Calculated properties

compound, space group, system, method, remark, static dielectric constant κ, measured
Cu2InAlO4, C2/m, -, PBEsol, doubtful, 9.3, -
NaLi2AgI4, I-42m, -3% uniaxial strain along [110], PBEsol, -, 5.2, -
LaLuSe3, Pnma, -, r²SCAN, -, 19.5, -
CsNaHgS2, I-4m2, -, r²SCAN, doubtful, 14.5, -
NaInH4, Cmcm, -, r²SCAN+D3(BJ)-ATM, -, 7.4, -
Cs2CdTe2, Ibam, in the unit cell of Fr2CdTe2, PBEsol, -, 9.3, -
Sr2ScNbO6, C2/m, -, PBEsol, -, 43.5, -
KGaSnS4, I-4, ε_biax = +0.75% in the (001) plane, PBEsol, -, 8.1, -
BeZnTe2, Pmn21, [001] axis strained uniaxially by +2.4%, PBEsol, -, 10.2, -
ordered NaSn0.5Ge0.5Cl3, R3, -, PBEsol, -, 10.7, -
strontium orthogermanate, Ama2, ε_biax = -1% in the (010) plane, PBEsol, -, 12.8, -
LaCoPoO6, P312, ε_biax = +1.5% in the (0001) plane, PBEsol, doubtful, 19.9, -
K2Ba2BiSb, P-4m2, 1:1 superlattice, r²SCAN+D4, -, 9.1, -
aluminum orthovanadate, C2/m, -, r²SCAN, -, 10.0, -
Cs2ScInBr6, R-3, -, PBEsol, -, 13.9, -
ordered Cs0.25K0.25Rb0.5MgP, I4mm, "(100) in-plane biaxial strain of +2%, no out-of-plane cell relaxation", PBEsol, -, 12.0, -
Be3CdSe2Te2, C2, -, r²SCAN, -, 9.2, -
ordered Cs0.5Rb0.5LiZnO2, C222, [001] axis strained uniaxially by +2%, PBEsol, -, 16.3, -
calcium metagermanate perovskite, Pnma, [001] axis strained uniaxially by +1%, r²SCAN, -, 18.7, "CaGeO3 (perovskite, Pnma): static permittivity 25 (approximate, decompressed high-pressure phase, infrared reflectivity)"
MgZn3STe3, Pmm2, -, r²SCAN, -, 9.5, -
NaLaRuH6, F-43m, sheared by +2.25% between the [001] and [110] axes, PBEsol, -, 12.3, -
Na2BaSnBr6, R3, -, r²SCAN, -, 10.7, -
ZnIn2S2Se2, P1, -, PBEsol, doubtful, 10.7, -
ordered BaS0.2Se0.8, Immm, [010] axis strained uniaxially by +1.6%, r²SCAN, -, 13.2, -